{"compound": "Al3GaBP5", "space_group": "R3m", "system": "-2% biaxial strain in the (0001) plane", "method": "GGA-PBEsol", "lowest optical phonon frequency at Γ (imaginary shown as negative) [cm^-1]": 63.55}
{"compound": "sodium selenoantimonate", "space_group": "I-42m", "method": "r²SCAN", "lowest optical phonon frequency at Γ (imaginary shown as negative) [cm^-1]": 35.64}
{"compound": "Ni4CaO8", "space_group": "R-3m", "system": "-0.5% uniaxial strain along [0001]", "method": "r²SCAN", "lowest optical phonon frequency at Γ (imaginary shown as negative) [cm^-1]": 146.0}
{"compound": "TaReS3Te", "space_group": "P3m1", "method": "rVV10", "lowest optical phonon frequency at Γ (imaginary shown as negative) [cm^-1]": 20.39}
{"compound": "Sn2Co2Sr", "space_group": "I4/mmm", "method": "GGA-PBEsol", "lowest optical phonon frequency at Γ (imaginary shown as negative) [cm^-1]": 82.45}
{"compound": "Al4PtRh3", "space_group": "Pmmm", "system": "at 6 GPa", "method": "HSE", "lowest optical phonon frequency at Γ (imaginary shown as negative) [cm^-1]": 103.2}
{"compound": "Be2CdHgTe4", "space_group": "I-4", "method": "r²SCAN", "lowest optical phonon frequency at Γ (imaginary shown as negative) [cm^-1]": 40.38, "average lattice thermal conductivity at 300 K [W/(m·K)]": 2.940, "basal-plane (⊥ c) lattice thermal conductivity at T = 300 K [W/(m·K)]": 3.117, "lattice thermal conductivity in the c direction at 300 K [W/(m·K)]": 2.586, "mean phonon thermal conductivity κph at 300 K, excluding phonon-isotope scattering [W/(m·K)]": 2.978}
{"compound": "CsCl-type nickel monoaluminide", "system": "+2% uniaxial strain along [110]", "method": "GGA-PBEsol", "lowest optical phonon frequency at Γ (imaginary shown as negative) [cm^-1]": 283.9}
{"compound": "AlIn2N3", "space_group": "P3m1", "system": "at 5 GPa", "method": "r²SCAN", "lowest optical phonon frequency at Γ (imaginary shown as negative) [cm^-1]": 68.72, "average lattice thermal conductivity at 300 K [W/(m·K)]": 64.93, "basal-plane (⊥ c) lattice thermal conductivity at T = 300 K [W/(m·K)]": 72.68, "lattice thermal conductivity in the c direction at 300 K [W/(m·K)]": 49.45, "mean phonon thermal conductivity κph at 300 K, excluding phonon-isotope scattering [W/(m·K)]": 65.41}
{"compound": "AsGa3N4", "space_group": "R3m", "method": "HSE", "lowest optical phonon frequency at Γ (imaginary shown as negative) [cm^-1]": -68.73}
{"compound": "Ru2MnTi", "space_group": "P4/mmm", "method": "r²SCAN", "lowest optical phonon frequency at Γ (imaginary shown as negative) [cm^-1]": 151.8}
{"compound": "Fe2YLaGe2Si4", "space_group": "Amm2", "method": "HSE", "lowest optical phonon frequency at Γ (imaginary shown as negative) [cm^-1]": 97.90}